Computed values

formula & space group & method & result \\
\hline
C$_{4}$H$_{14}$Br$_{4}$N$_{2}$Sn & P2$_{1}$/c & r2SCAN+rVV10 shifted to the HSE06 gap & RI (long-wavelength limit) 1.76; high-frequency dielectric constant ε$_{∞}$ 3.10; index of refraction at 589 nm 1.80; Δn (long-wavelength limit) 0.034; double refraction for 589 nm light 0.036; V$_{d}$ 29 \\
BiInAl$_{2}$S$_{6}$ & C2/c & r2SCAN shifted to the HSE06 gap & RI (long-wavelength limit) 2.58; high-frequency dielectric constant ε$_{∞}$ 6.66; index of refraction at 589 nm 2.79; Δn (long-wavelength limit) 0.084; double refraction for 589 nm light 0.122; photon energy at which the direct absorption coefficient reaches 1 μm⁻¹ 2.64 eV \\
Cu3VTeS3 & R3m & r2SCAN shifted to the HSE06 gap & RI (long-wavelength limit) 2.85; high-frequency dielectric constant ε$_{∞}$ 8.13; index of refraction at 589 nm 3.59; Δn (long-wavelength limit) 0.119; double refraction for 589 nm light 0.261; photon energy at which the direct absorption coefficient reaches 1 μm⁻¹ 2.16 eV \\
LaSi$_{2}$P$_{6}$ & Cmc2$_{1}$ & r2SCAN shifted to the HSE06 gap & RI (long-wavelength limit) 3.26; high-frequency dielectric constant ε$_{∞}$ 10.6; index of refraction at 589 nm 3.84; Δn (long-wavelength limit) 0.154; double refraction for 589 nm light 0.227; photon energy at which the direct absorption coefficient reaches 1 μm⁻¹ 1.55 eV \\